Simulation summary

1. GaIn3As4 subjected to a strain of −1.5%: golden rule on k·p from HSE with spin-orbit coupling, exact exchange interpolated by composition bimolecular recombination coefficient B 0.812 10⁻¹⁰ cm³/s